First-principles data

| compound | symmetry | case | theory | remark | La–Si bond-stretching force constant k (2 closest Si among the neighbours of La and of its original site) [eV/Å²] | La–Si bond-stretching force constant (3rd closest Si atom among the neighbours of La and of its original site) [eV/Å²] | radial force constant for the 4th shortest La–Si contact (counting Si atoms neighbouring La or its unrelaxed site) [eV/Å²] | k_stretch(La–Ge) for the Ge closest to La among those adjacent to it or to its initial site [eV/Å²] |
|---|---|---|---|---|---|---|---|---|
| zinc blende GeSi | F-43m | point defect La_{Ge}, ordered structure, charge state -1, off-center La resembling an interstitial–vacancy pair | r2SCAN | rough, as an atom is too loosely held to be harmonic | 6.4 | 3.9 | 3.8 | 3.0 |